LaPd₃S₄ (Pm3̄n, #223)
functional: DFT-LDA
K0: 125 GPa